Computed values

DFT-r2SCAN predicts that N on O's site next to a vacancy of O in bixbyite In2O3 [Ia-3] (charge +1) has a net Bader charge of one indium atom located 1.8 Å from the center of the defect, for the lower-valued of 2 kinds of site there of 1.73 e, a partial charge q from Bader analysis of one In atom 1.8 Å away from the defect center, the higher in signed value of 2 types there of 1.79 e, an average Bader charge of 2 O atoms 2.8 Å from the defect center of -1.28 e, a Bader charge on a single In atom at 3.0 Å from the defect centre of 1.88 e, a Bader charge on a single O atom at 3.0 Å from the defect centre of -1.29 e and an average Bader charge of 2 O atoms 3.1 Å from the defect center of -1.28 e.